Computed values

optB88-vdW gives Sr2AuAs (space group Fm-3m) (on the lattice of Ca2AuAs) a lowest zone-center optical phonon frequency (negative if imaginary) of 93.45 1/cm.